| compound | symmetry | functional | V/N [Å^3/atom] |
|---|---|---|---|
| CaNiSi3 | I4mm | r2SCAN+SOC | 15.9 |
| Sr2Cu2TiSe5 | C2/m | DFT-PBEsol | 21.9 |